Calculated properties

We ran r2SCAN+rVV10 on Ba$_3$Zn$_2$P$_4$ in No. 12 (at T = 600 K) and found that its κ$_L$ along a in a single 100 nm grain is 0.86 W/(m K), its b-axis κ$_{ph}$ within one 100 nm crystallite is 1.1 W/(m K) and its single-grain lattice thermal conductivity κ$_l$ (c axis, 100 nm grain) is 0.79 W/(m K).